Simulation summary

## α-cristobalite SiO2(101) with 4.9 single silanols per nm², band of the torsion of OH bonded to Mo (one mode per cell) at the reacting site after the step O-MoCl4* + H2O → O-MoCl3(OH)* + HCl (earlier: MoCl5 binds at O-H and loses Cl as HCl), 1.6 nm² cell
r2SCAN+rVV10 results
remark: such values missed their lab check in r2SCAN+rVV10; the product may have lower forms; less sure, as it couples to atoms that were held
harmonic wavenumber: 782 cm-1
harmonic wavenumber with D in place of H: 569 cm-1

## alpha-Al<sub>2</sub>O<sub>3</sub>, C<sub>O</sub>-Ga<sub>Al</sub> associate, charge +2, C1 symmetry, local vibrational mode: the only one
PBEsol at r2SCAN's lattice results
remark: its lab check passed, but had no case like this
harmonic wavenumber: 929 cm-1

## Si(001)-2x1 with a chemisorbed H layer, band of the Si-H stretch of SiH bonded to Ge and two Si (one mode per cell) at the reacting site after the step H* + H* → H2(g) (with one atom from each of two neighbouring top atoms that aren't dimerised (SiH-H and GeH-H); each site atom also has an outer H), 2.4 nm² cell
r2SCAN+rVV10 results
remark: the product may have lower forms
harmonic wavenumber: 2159 cm-1
anharmonic wavenumber (Morse estimate): 2078 cm-1
harmonic wavenumber with D in place of H: 1553 cm-1

## HfO<sub>2</sub>(-111) (monoclinic, hydroxylated, terminal OH 2.3/nm², bridging OH 2.3/nm²), band of the antisymmetric Hf-O stretch of O bonded to two Hf (mixed with the antisymmetric Hf-O stretch of O bonded to three Hf; one mode per cell) at the reacting site after the step O-H* + O-HfCl3* → (O)2HfCl2* + HCl (earlier: HfCl4 binds at O-H and loses Cl as HCl), 1.3 nm² cell
rev-vdW-DF2 results
remark: such values missed their lab check in r2SCAN+rVV10; the product may have lower forms
harmonic wavenumber: 796 cm-1

## unpassivated Ge(100) reconstructed into asymmetric dimers with p(2×2) periodicity, band of the Hf-Cl stretch of Cl bonded to Ge and Hf (one mode per cell) at the reacting site after the step HfCl4 → HfCl3* + Cl*, 1.3 nm² cell
rev-vdW-DF2 results
remark: the product may have lower forms
harmonic wavenumber: 298 cm-1

## gaseous YFCl2⁺, doublet, cation of: dichlorofluoroyttrium
ωB97X-D3(BJ) results
harmonic wavenumber (mode 1 of 6 in ascending order): 87 cm-1
harmonic wavenumber (mode 2 of 6 in ascending order): 97 cm-1
harmonic wavenumber (mode 3 of 6 in ascending order): 214 cm-1
harmonic wavenumber (mode 4 of 6 in ascending order): 265 cm-1
harmonic wavenumber (mode 5 of 6 in ascending order): 370 cm-1
harmonic wavenumber (mode 6 of 6 in ascending order): 676 cm-1

## amorphous InGaZnO<sub>4</sub> surface carrying 6.9 × 10¹⁴ OH/cm², band of the O-H stretch of OH bonded to Ga and In (2 modes per cell), 1.2 nm² cell
rev-vdW-DF2 results
remark: such values missed their lab check in r2SCAN+rVV10; one small patch, and a learned potential made the glass
harmonic wavenumber (intensity-weighted mean): 3655 cm-1

## diamond (C), C<sub>i</sub>-C<sub>i</sub> associate, charge +1, C2h symmetry, local vibrational mode: the 5th highest of 5 found about its light atoms
r2SCAN results
remark: the defect has a further local mode, which wasn't calculated
harmonic wavenumber: 1407 cm-1
harmonic wavenumber (¹³C in place of ¹²C at both of the defect's C): 1395 cm-1

## β-Si<sub>3</sub>N<sub>4</sub>(0001) with surface densities of 6.0 nm⁻² for NH<sub>2</sub> and 6.0 nm⁻² for NH, band of the bend of NH bonded to two Si (the 4th highest in wavenumber of 4 such; one mode per cell) at the reacting site after the step N-H* + Si(nPr)Cl3 → N-Si(nPr)Cl2* + HCl, 1.5 nm² cell
r2SCAN+rVV10 results
remark: such values missed their lab check in r2SCAN+rVV10; the product may have lower forms
harmonic wavenumber: 921 cm-1
harmonic wavenumber with D in place of H: 663 cm-1

## gaseous [CuCl]2, name: copper monochloride dimer
ωB97X-D3(BJ) results
harmonic wavenumber (mode 1 of 6 in ascending order): 91 cm-1
harmonic wavenumber (mode 2 of 6 in ascending order): 173 cm-1
harmonic wavenumber (mode 3 of 6 in ascending order): 175 cm-1
harmonic wavenumber (mode 4 of 6 in ascending order): 209 cm-1
harmonic wavenumber (mode 5 of 6 in ascending order): 317 cm-1
harmonic wavenumber (mode 6 of 6 in ascending order): 326 cm-1

## MgO, B<sub>Mg</sub>-V<sub>O</sub> associate, charge +3, Cs symmetry, local vibrational mode: the highest of 4, mainly a stretch of O-B
PBEsol at r2SCAN's lattice results
remark: its lab check passed, but had no case like this
harmonic wavenumber: 1164 cm-1

## hydroxylated wz-ZnO(10-10) (surface densities in nm⁻²: terminal OH 3.0, bridging OH 3.0, H<sub>2</sub>O 3.0), band of the Zn-O stretch of OH bonded to Zn (mixed with the torsion of OH bonded to Zn; 4 modes per cell), 1.3 nm² cell
PBEsol results
remark: such values missed their lab check in r2SCAN+rVV10
harmonic wavenumber (intensity-weighted mean): 466 cm-1